First-principles data

compound; symmetry; case; functional; density of states within about 0.2 eV of the Fermi level [states/eV per atom]; spin polarisation near the Fermi level [%]; largest spin moment on one atom [μB]
Fe3Co2Zn3; R3m; at 3 GPa; GGA-PBEsol; 0.862; -55.82; 2.442